An O atom (bonded to 2 In and 1 Ga at 1.86 to 2.14 Å) in InGaZnO4 in a low-density amorphous state at 4.75 g/cm³ (defect-free, quenched sample 7) was studied in r2SCAN with semicore states (remark: such values missed their lab check; a learned potential made the glass), where its ¹⁷O quadrupole coupling C_Q (eQV_zz/h) equals 4.60 MHz.